| Crystal | Case | Theory | Remark | Result |
|---|---|---|---|---|
| cleavage of the Si–N bond of the silicon nitride cluster model Si(OH)3-NH2 by H3PO4 in aqueous solution | 1 further explicit water, etchant at 1 mol/L, associative path | B3LYP-D4/C-PCM | this method missed its lab check; ωB97M-V's Si-N barriers are far below those from measured etch rates | Gibbs energy rise at 25 °C (between the two points that set ωB97M-V's barrier) 16.6 kJ/mol |
| Al(C2H5)F2(a) → Al(C2H5)F(a) + F(a) on the Al-terminated (110) face of Al3Ti | - | rev-vdW-DF2 | - | Al-F distance in the transition state (breaking bond) 3.12 Å; magnitude of the transition state's imaginary frequency (rigid slab) 120 cm-1; net Bader charge on the adsorbate in the transition state -1.44 e; zero-point correction to the forward barrier -0.02 eV |
| the reaction MoO(CH3)Cl2* → Mo(CH3)Cl2* + O* on Mo(110) | - | harmonic transition-state theory on RPBE//rev-vdW-DF2 | an earlier saddle may be higher; further bonds break past the saddle | log10 of the backward rate constant in s⁻¹ (300 °C, per site at unit coverages) 9.6 |
| clean Si(001)-2×1, strained by −3.0% in its plane | reaction SiH4(g) → SiH3* + H* (dissociative adsorption) at the two atoms of one dimer (bare Si and bare Si), 2.22 nm² cell | RPBE//r2SCAN+rVV10 | not checked against measurements | adsorption energy before reaction (negative if bound) 0.02 eV; reaction energy (from the separated reactants to the product) -1.59 eV |
| clean Si0.75Ge0.25(001)-(2×1) strained to Si (−1.0%) | reaction PH3(g) → PH2* + H* (dissociative adsorption) at the two atoms of one dimer (bare Si and bare Si), 2.36 nm² surface cell | rev-vdW-DF2//r2SCAN+rVV10 | not checked against measurements; one random arrangement of the alloy | adsorption energy before reaction (negative if bound) -1.22 eV; reaction energy (from the separated reactants to the product) -2.06 eV |
| Ir(CH2CHCH2)2(CH2CCH2)* → Ir(CH2CHCH2)2* + CH2CCH2* on Ir(111) | - | RPBE//rev-vdW-DF2 | this method puts whole depositions too far uphill | reaction energy (each species adsorbed separately) -0.45 eV |
| CNH* → CN* + H* step on the Si-terminated PtSi(011) slab (axes b < a < c) | - | harmonic transition-state theory on optB88-vdW//rev-vdW-DF2 | the same calculation in rev-vdW-DF2 missed its lab check on barriers; the saddle is mainly another motion than the bond's breaking | log10 of the forward rate constant in s⁻¹ (200 °C) 9.9; log10 of the forward rate constant in s⁻¹ (300 °C) 10.3; log10 of the forward rate constant in s⁻¹ (400 °C) 10.5; log10 of the backward rate constant in s⁻¹ (300 °C, per site at unit coverages) 0.2 |
| wurtzite AlN with 18.8% Be on the cation sublattice compensated by V_N on 6.25% of N sites | fully relaxed, single Al39Be9N45 SQS | r2SCAN | - | static permittivity perpendicular to c (at fixed strain) 7.73; static permittivity along c (at fixed strain) 9.10 |